First-principles data

crystal & space group & case & method & result \\
\hline
Sn2SSe & Pmn21 & - & rev-vdW-DF2 & distance from S to its farthest first-shell neighbor 2.712 angstrom \\
ordered Mo$_{0.75}$W$_{0.25}$S$_{2}$ & Imm2 & -1% biaxial strain in the (010) plane & r2SCAN+D3(BJ) & distance from S to its farthest first-shell neighbor 2.400 angstrom; ε$_{⊥}$ (normal to the (010) plane) 0.385 % \\
Sn3S2Se & Immm & -2% biaxial strain in the (100) plane & PBEsol & distance from S to its farthest first-shell neighbor 2.876 angstrom; ε$_{⊥}$ (normal to the (100) plane) 1.586 % \\
ZrPtS4 & P2/m & -2% biaxial strain in the (100) plane & PBE+D3(BJ) & distance from S to its farthest first-shell neighbor 2.538 angstrom; ε$_{⊥}$ (normal to the (100) plane) 1.641 % \\
α-CoSO$_{4}$ & - & -1.2% biaxial strain in the (100) plane & r2SCAN & distance from S to its farthest first-shell neighbor 1.495 angstrom; ε$_{⊥}$ (normal to the (100) plane) 0.761 % \\
FeSeS & Pmn21 & -2.4% biaxial strain in the (100) plane & PBEsol & distance from S to its farthest first-shell neighbor 2.374 angstrom; ε$_{⊥}$ (normal to the (100) plane) 1.421 % \\
MgZn3SSe3 & Pm & +2% biaxial strain in the (001) plane & r2SCAN & distance from S to its farthest first-shell neighbor 2.478 angstrom; ε$_{⊥}$ (normal to the (001) plane) -2.635 % \\
HfSnS$_{4}$ & Cmmm & -1.5% biaxial strain in the (001) plane & PBEsol & distance from S to its farthest first-shell neighbor 2.600 angstrom; ε$_{⊥}$ (normal to the (001) plane) 1.330 % \\
Mn2SSe & C2/m & +1.6% uniaxial strain along [001] & PBEsol & distance from S to its farthest first-shell neighbor 2.563 angstrom; average lateral strain -0.444 % \\
VFeP2S6 & C2 & +2% biaxial strain in the (001) plane & rVV10 & distance from S to its farthest first-shell neighbor 2.096 angstrom; ε$_{⊥}$ (normal to the (001) plane) -1.051 % \\
BaZnOS & Cmcm & +3.6% biaxial strain in the (100) plane & PBEsol & distance from S to its farthest first-shell neighbor 2.306 angstrom; ε$_{⊥}$ (normal to the (100) plane) -1.926 % \\
WMo2ReS8 & Pmm2 & +0.75% uniaxial strain along [001] & PBE+D3(BJ) & distance from S to its farthest first-shell neighbor 2.446 angstrom; average lateral strain -0.125 % \\
Sc$_{2}$PbS$_{4}$ & Pnma & - & PBEsol & distance from S to its farthest first-shell neighbor 2.620 angstrom \\
alpha-SnS & - & - & rev-vdW-DF2 & distance from S to its farthest first-shell neighbor 2.695 angstrom \\
ordered ZnS$_{0.75}$Se$_{0.25}$ & Pm & +1.5% uniaxial strain along [001] & r2SCAN & distance from S to its farthest first-shell neighbor 2.362 angstrom; average lateral strain -0.411 % \\
HfPtS2Te2 & Pm & -2% biaxial strain in the (001) plane & rev-vdW-DF2 & distance from S to its farthest first-shell neighbor 2.613 angstrom; ε$_{⊥}$ (normal to the (001) plane) 2.263 % \\
H2NiSO5 & C2/c & +2% uniaxial strain along [001] & PBE & distance from S to its farthest first-shell neighbor 1.508 angstrom; average lateral strain -0.525 % \\
AgCuS$_{2}$ & P2$_{1}$/c & -0.75% biaxial strain in the (001) plane & PBE & distance from S to its farthest first-shell neighbor 2.525 angstrom; ε$_{⊥}$ (normal to the (001) plane) 0.831 % \\
K$_{2}$MnS$_{2}$ & Ibam & -1.6% uniaxial strain along [100] & PBEsol & distance from S to its farthest first-shell neighbor 2.403 angstrom; average lateral strain 0.567 % \\
HfP$_{2}$S$_{6}$ & Fdd2 & +0.5% biaxial strain in the (001) plane & r2SCAN & distance from S to its farthest first-shell neighbor 2.032 angstrom; ε$_{⊥}$ (normal to the (001) plane) -0.174 % \\
NbS$_{2}$Cl$_{2}$ & C2/m & -1.6% uniaxial strain along [100] & r2SCAN+D3(BJ) & distance from S to its farthest first-shell neighbor 2.000 angstrom; average lateral strain 0.332 % \\
NbWS$_{2}$Se$_{2}$ & Pm & +1.5% uniaxial strain along [010] & PBE+D3(BJ) & distance from S to its farthest first-shell neighbor 2.446 angstrom; average lateral strain -0.297 % \\
Cd$_{2}$ZnS$_{3}$ & C2 & -1% biaxial strain in the (001) plane & PBEsol & distance from S to its farthest first-shell neighbor 2.518 angstrom; ε$_{⊥}$ (normal to the (001) plane) 1.195 % \\
Pb2ScTaS6 & C2/m & +0.5% uniaxial strain along [100] & PBE & distance from S to its farthest first-shell neighbor 2.581 angstrom; average lateral strain -0.176 % \\
BiSbSTe$_{2}$ & Cm & +1.6% biaxial strain in the (100) plane & PBE+D3(BJ) & distance from S to its farthest first-shell neighbor 3.038 angstrom; ε$_{⊥}$ (normal to the (100) plane) -1.769 % \\
costibite CoSbS & - & at 7.5 GPa & PBEsol & distance from S to its farthest first-shell neighbor 2.510 angstrom; volumetric change -4.919 % \\
MoReS$_{4}$ & Pmma & +1.5% uniaxial strain along [010] & PBE+D3(BJ) & distance from S to its farthest first-shell neighbor 2.434 angstrom; average lateral strain -0.386 % \\
Zn5S3Te2 & C2 & +2% uniaxial strain along [010] & PBEsol & distance from S to its farthest first-shell neighbor 2.367 angstrom; average lateral strain -0.717 % \\
Hf$_{2}$Sn$_{2}$S$_{7}$Se & Cm & +1% uniaxial strain along [001] & r2SCAN & distance from S to its farthest first-shell neighbor 2.674 angstrom; average lateral strain -0.228 % \\
ordered CdS$_{0.5}$Se$_{0.5}$ & I2$_{1}$2$_{1}$2$_{1}$ & - & r2SCAN & distance from S to its farthest first-shell neighbor 2.561 angstrom \\
Mo2SbS2 & P21/m & -3% biaxial strain in the (001) plane & PBEsol & distance from S to its farthest first-shell neighbor 2.539 angstrom; ε$_{⊥}$ (normal to the (001) plane) 2.938 % \\
Mo4SSe6Te & Pm & +1.5% uniaxial strain along [010] & PBE+D3(BJ) & distance from S to its farthest first-shell neighbor 2.420 angstrom; average lateral strain -0.285 % \\